Computed values

[PBEsol] trinickel tetrasulfide in C2/m, constrained to the Ni3Se4 lattice: density of states within about 0.2 eV of the Fermi level = 0.667 states/eV per atom
[LDA] VWCN in P3m1: density of states within about 0.2 eV of the Fermi level = 0.552 states/eV per atom
[PBEsol] rock-salt CoO in Fm-3m, +1.6% biaxial strain in the (110) plane (remark: not the ground state): density of states within about 0.2 eV of the Fermi level = 1.874 states/eV per atom, mean Fermi velocity = 1.471 10⁵ m/s, spin polarisation near the Fermi level = -68.10 %, largest spin moment on one atom = 2.355 μB, energy relative to the unstrained cell = -1.759 meV/atom, mean in-plane stress, positive in tension = -0.985 GPa; vs measured: unstrained CoO (NaCl type, Fm-3m): ordered moment 3.8 μB (for Co, extrapolated to 0 K)
[LDA] hexagonal ZrO in P-62m, +1.5% biaxial strain in the (0001) plane: density of states within about 0.2 eV of the Fermi level = 0.077 states/eV per atom
[PBEsol] ScCuNiGe2 in I-4m2: density of states within about 0.2 eV of the Fermi level = 0.417 states/eV per atom
[r2SCAN] Fe6TlSn in P4/mmm: density of states within about 0.2 eV of the Fermi level = 0.826 states/eV per atom, spin polarisation near the Fermi level = -60.00 %, largest spin moment on one atom = 2.757 μB
[HSE06] TaMoAuAl5 in Pmm2, (100) plane strained biaxially by +1%: density of states within about 0.2 eV of the Fermi level = 0.223 states/eV per atom, energy relative to the unstrained cell = 2.103 meV/atom, mean in-plane stress, positive in tension = 2.103 GPa
[r2SCAN] B4NAsSb2 in P3m1: density of states within about 0.2 eV of the Fermi level = 0.139 states/eV per atom
[PBEsol] indium monobismuthide in P4/mmm, external pressure of 1 GPa: density of states within about 0.2 eV of the Fermi level = 0.573 states/eV per atom
[PBEsol] TiMoNiGa5 in Pmm2: density of states within about 0.2 eV of the Fermi level = 0.641 states/eV per atom
[r²SCAN+SOC] Ta3TiC2Ge2 in P3m1: density of states within about 0.2 eV of the Fermi level = 0.414 states/eV per atom
[HSE06] Mn4NiC2As in P-6m2, (11-20)-plane biaxial strain: +1.6%, cell clamped out of plane: density of states within about 0.2 eV of the Fermi level = 0.424 states/eV per atom, spin polarisation near the Fermi level = -22.02 %, largest spin moment on one atom = 2.884 μB
[vdW-DF-cx] Ta5W2 in C2/m: density of states within about 0.2 eV of the Fermi level = 0.926 states/eV per atom
[PBEsol] Cu3In2 in P-3m1, on the lattice of Ni3In2: density of states within about 0.2 eV of the Fermi level = 0.228 states/eV per atom
[r2SCAN] Zr3PtNiZnAl3 in P-6: density of states within about 0.2 eV of the Fermi level = 0.410 states/eV per atom, shear modulus (Hill average) = 74.63 GPa, Young's modulus (Hill average) = 190.5 GPa, elastic constant C11 = 226.6 GPa, elastic constant C12 = 88.69 GPa, elastic constant C13 = 112.9 GPa
[PBEsol] Ni4Co2AuIn3 in Pm, (001)-plane biaxial strain: +1.5%, cell clamped out of plane: density of states within about 0.2 eV of the Fermi level = 1.091 states/eV per atom, spin polarisation near the Fermi level = -54.59 %, largest spin moment on one atom = 1.894 μB, energy relative to the unstrained cell = 5.824 meV/atom, mean in-plane stress, positive in tension = 3.976 GPa
[rMS-RPBEl] dititanium monoxide in P42/mnm, constrained to the Zr2O lattice: density of states within about 0.2 eV of the Fermi level = 0.915 states/eV per atom
[SCAN] MnFeCo3Pd3 in P4mm, constrained to the MnFeCo3Ni3 lattice: density of states within about 0.2 eV of the Fermi level = 0.623 states/eV per atom, spin polarisation near the Fermi level = -13.12 %, largest spin moment on one atom = 3.180 μB
[r2SCAN] Fe7Co3 in P3m1: density of states within about 0.2 eV of the Fermi level = 0.985 states/eV per atom, spin polarisation near the Fermi level = -73.85 %, largest spin moment on one atom = 2.749 μB
[r2SCAN] Ti3Ru2Cu in P-3m1, constrained to the Ti3Co2Cu lattice: density of states within about 0.2 eV of the Fermi level = 0.524 states/eV per atom
[r2SCAN] YCu2Al3 in P6/mmm: density of states within about 0.2 eV of the Fermi level = 0.238 states/eV per atom
[TASK] RuSe4 in C2/m: density of states within about 0.2 eV of the Fermi level = 0.241 states/eV per atom
[r2SCAN] aluminium, shear strain of +2.25% between the [001] and [110] directions: density of states within about 0.2 eV of the Fermi level = 0.349 states/eV per atom, mean Fermi velocity = 15.37 10⁵ m/s, energy relative to the unstrained cell = 1.317 meV/atom, shear stress = 1.249 GPa
[TPSS] molybdenum monocarbide in P-6m2, constrained to the VC lattice: density of states within about 0.2 eV of the Fermi level = 0.190 states/eV per atom, mean Fermi velocity = 6.522 10⁵ m/s